Sc$_4$Ru$_3$In intermetallic (space group P4/mmm); DFT-PBEsol; elastic constant C$_{33}$: 179.3 GPa; elastic constant C$_{44}$: 53.99 GPa; Poisson's ratio (Hill): 0.324; v$_L$ (polycrystal): 5.304 km/s; speed of sound (shear waves, polycrystal): 2.709 km/s; elastic-constant Debye temperature T$_D$: 350.2 K